DFT results

The reaction [CH3O3S]* + Ru(tmm)(CO)3 → [CH3O3S]Ru(tmm)(CO)2* + CO (Ru(tmm)(CO)3 = tricarbonyl(trimethylenemethane)ruthenium) at a full inhibitor layer of methanesulfonic acid (bound by MeSO3H + OH* → CH3SO3* + H2O; 0.7 per nm²) on methylated a-SiO$_{2}$ (SiOCH model) with 2.8 Si-CH$_{3}$ and 1.4 OH per nm² (A = 1.45 nm², P = 10 Pa) was studied in transition-state theory on rev-vdW-DF2//r²SCAN+rVV10 (remark: not checked against measurements; an unconfirmed saddle; one patch of a glass that a learned potential made; the slab may have a lower form; with estimated vibrations), where its log10 of the net rate per site in s⁻¹ at 150 °C, for this reaction in the absence of competing ones equals -19.2, its log10 of the net rate per site in s⁻¹ at 250 °C, for this reaction in the absence of competing ones equals -15.7 and its log10 of the net rate per site in s⁻¹ at 350 °C, for this reaction in the absence of competing ones equals -13.2.
The reaction N-H* + HfCp(NMe2)3 → N-Hf(C5H5)(NMe2)2* + HNMe2 (HfCp(NMe2)3 = (cyclopentadienyl)tris(dimethylamido)hafnium) at a full inhibitor layer of trichloro(propyl)silane (bound by Si(nPr)Cl3 + H* → SiC3H7Cl2* + HCl; 2.6 per nm²) on NH$_{2}$/NH-terminated amorphous Si$_{3}$N$_{4}$ (4.3 NH$_{2}$/nm², 4.3 NH/nm²) (A = 1.16 nm², P = 10 Pa) was studied in transition-state theory on HSE06-D3(BJ)//r²SCAN+rVV10 (remark: not checked against measurements; from a constrained structure, not a true saddle; its edge-sharing tetrahedra may be unusually reactive; one patch of a glass that a learned potential made; the final products' energy is unknown; the slab has a lower form; with estimated vibrations), where its log10 of the net rate per site in s⁻¹ at 150 °C, for this reaction in the absence of competing ones equals -36.5, its log10 of the net rate per site in s⁻¹ at 250 °C, for this reaction in the absence of competing ones equals -30.3 and its log10 of the net rate per site in s⁻¹ at 350 °C, for this reaction in the absence of competing ones equals -26.1.
The reaction [C2H5O]* + HfCp(NMe2)3 → NMe2* + [C2H5O]Hf(C5H5)(NMe2)2 (HfCp(NMe2)3 = (cyclopentadienyl)tris(dimethylamido)hafnium) at a full inhibitor layer of ethanol (bound by EtOH → C2H5O* + ½ H2; 5.7 per nm²) on clean Ru(0001) surface (A = 1.57 nm², P = 10 Pa) was studied in transition-state theory on optB88-vdW//r²SCAN+rVV10 (remark: not checked against measurements; a lower path may exist; an inhibitor lifts off the surface, over an unknown barrier; from a constrained structure, not a true saddle; with estimated vibrations), where its log10 of the net rate per site in s⁻¹ at 150 °C, for this reaction in the absence of competing ones equals -16.8, its log10 of the net rate per site in s⁻¹ at 250 °C, for this reaction in the absence of competing ones equals -14.9 and its log10 of the net rate per site in s⁻¹ at 350 °C, for this reaction in the absence of competing ones equals -13.6.